Simulation summary

RPBE//rev-vdW-DF2 predicts that CH2 adsorbed on Ru(0001) precovered with 1.9 (EtCp) per nm² (1.59 nm² cell) (remark: the same calculation in rev-vdW-DF2 missed its lab check on clean surfaces; the clean surface's cell may differ in width) has an adsorption energy penalty vs. the clean surface (positive = weaker binding) of 0.23 eV.